According to hybrid DFT (HSE06), Ca and Nb co-doped wurtzite GaN (25% and 12.5% of cation sites, respectively) (0 GPa, Ga30Ca12Nb6N48 quasirandom supercell, single configuration) (remark: not checked against measurements) has a static dielectric constant perpendicular to c at fixed strain of 11.83 and a clamped static relative permittivity along the c axis of 14.24.

At the DFT (r2SCAN) level, Be and Ge co-doped wurtzite GaN (25% and 25% of cation sites, respectively) (0 GPa, Ga24Be12Ge12N48 quasirandom supercell, single configuration) (remark: not checked against measurements) shows a static dielectric constant perpendicular to c at fixed strain of 10.12 and a clamped static relative permittivity along the c axis of 11.09.

At the DFT-LDA level, wurtzite GaN with Be on 4.17% of the cation sites and Zr on 4.17% of the cation sites (stress-free, one quasi-random Ga44Be2Zr2N48 cell) (remark: not checked against measurements) shows a static dielectric constant perpendicular to c at fixed strain of 10.12 and a clamped static relative permittivity along the c axis of 11.35.

At the DFT (r2SCAN) level, wurtzite Zn0.67Mg0.33O with Ge on 4.17% of the cation sites and compensating vacancies on 4.17% of the cation sites (stress-free, one quasi-random Zn28Mg16Ge2O48 cell) (remark: not checked against measurements) shows a static dielectric constant perpendicular to c at fixed strain of 7.54 and a clamped static relative permittivity along the c axis of 8.85.

At the r2SCAN+rVV10 level, wurtzite ZnO with Na on 8.33% of the cation sites and compensating vacancies on 4.17% of the O sites (stress-free, one quasi-random Zn44Na4O46 cell) (remark: not checked against measurements) shows a static dielectric constant perpendicular to c at fixed strain of 8.55 and a clamped static relative permittivity along the c axis of 9.28.

According to DFT (PBEsol), wurtzite GaN alloyed with Lu at 33.3% of the cation sites ((0001) thin film under +2% biaxial strain, one quasirandom Ga32Lu16N48 supercell) (remark: not checked against measurements) has a static dielectric constant perpendicular to c at fixed strain of 11.60 and a clamped static relative permittivity along the c axis of 15.33.

According to DFT (r2SCAN), wurtzite ZnS alloyed with Mg at 16.7% of the cation sites (0 GPa, Zn40Mg8S48 quasirandom supercell, single configuration) (remark: not checked against measurements) has a static dielectric constant perpendicular to c at fixed strain of 7.93, a clamped static relative permittivity along the c axis of 8.42, an ion-clamped dielectric constant perpendicular to c of 5.05 and an optical dielectric constant along the c-axis of 5.15.

According to hybrid DFT (HSE06), wurtzite ZnS with Cd on 16.7% of the cation sites (stress-free, one quasi-random Zn40Cd8S48 cell) (remark: not checked against measurements) has a static dielectric constant perpendicular to c at fixed strain of 8.24, a clamped static relative permittivity along the c axis of 8.78, an ion-clamped dielectric constant perpendicular to c of 5.09 and an optical dielectric constant along the c-axis of 5.18.

According to DFT (PBEsol), wurtzite Zn0.67Mg0.33O with scandium substituted on 12.5% of cation sites and a compensating cation-vacancy concentration of 6.25% of cation sites (0 GPa, Zn23Mg16Sc6O48 quasirandom supercell, single configuration) (remark: not checked against measurements) has a static dielectric constant perpendicular to c at fixed strain of 8.17 and a clamped static relative permittivity along the c axis of 12.03.

According to DFT (PBEsol), wurtzite GaN with As on 4.17% of the anion sites (stress-free, Ga48N46As2 cell) (remark: not checked against measurements) has a static dielectric constant perpendicular to c at fixed strain of 10.67 and a clamped static relative permittivity along the c axis of 12.20.